ordered InTe0.5S0.5 in Fmmm, at p = 1 GPa by GGA-PBEsol => longest Te bond length in the first coordination shell 2.807 Å, dilatation ΔV/V -4.169 %
1T'-MoTe2, -1% uniaxial deformation along [010] by r2SCAN+D3(BJ) => longest Te bond length in the first coordination shell 2.825 Å, ⟨ε⊥⟩ 0.557 %
MgMnSeTe in Pm, +2% uniaxial deformation along [001] by GGA-PBEsol => longest Te bond length in the first coordination shell 2.978 Å, ⟨ε⊥⟩ -0.523 %
WSeTe in Cm, +1.6% biaxial strain in the (001) plane by rVV10 => longest Te bond length in the first coordination shell 2.771 Å, perpendicular strain ε⊥ along the (001) normal -0.659 %
ordered WSe1.75Te0.25 in Cm, (100) in-plane biaxial strain of -1.2% by PBE+D3(BJ) => longest Te bond length in the first coordination shell 2.705 Å, perpendicular strain ε⊥ along the (100) normal 0.497 %
Te2As2S in C2/m, -1.2% biaxial strain in the (100) plane by PBE+D3(BJ) => longest Te bond length in the first coordination shell 2.995 Å, perpendicular strain ε⊥ along the (100) normal 0.742 %
Te3O4 in Pmmm by PBE+D3(BJ) => longest Te bond length in the first coordination shell 2.776 Å
Ge4SSe2Te in Pm, (001) in-plane biaxial strain of +2.25% by rVV10 => longest Te bond length in the first coordination shell 2.841 Å, perpendicular strain ε⊥ along the (001) normal -1.414 %
Ge4SSeTe2 in Pm, (001) in-plane biaxial strain of -1.6% by r2SCAN+rVV10 => longest Te bond length in the first coordination shell 2.757 Å
Ge2Bi2Te5 in Cm, (010) in-plane biaxial strain of -1% by GGA-PBEsol => longest Te bond length in the first coordination shell 3.199 Å, perpendicular strain ε⊥ along the (010) normal 0.085 %
Ge4Se3Te in Pm, -2.4% biaxial strain in the (001) plane by r2SCAN+rVV10 => longest Te bond length in the first coordination shell 2.787 Å, perpendicular strain ε⊥ along the (001) normal 1.220 %
MnSeTe in P21/c, -2.4% uniaxial deformation along [001] by GGA-PBEsol => longest Te bond length in the first coordination shell 2.834 Å, ⟨ε⊥⟩ 0.290 %
Bi2Sb2SeTe5 in Cm, +4.5% uniaxial deformation along [010] by PBE+D3(BJ) => longest Te bond length in the first coordination shell 3.267 Å, ⟨ε⊥⟩ -1.541 %
PtPdTeSe3 in Pc, (001) in-plane biaxial strain of +3% by rev-vdW-DF2 => longest Te bond length in the first coordination shell 2.647 Å, perpendicular strain ε⊥ along the (001) normal -1.051 %
TeF4 in P212121 by PBE+D3(BJ) => longest Te bond length in the first coordination shell 2.212 Å
ordered Mo0.75W0.25Te2 in Imm2, (010) in-plane biaxial strain of -1% by r2SCAN+rVV10 => longest Te bond length in the first coordination shell 2.720 Å, perpendicular strain ε⊥ along the (010) normal 0.528 %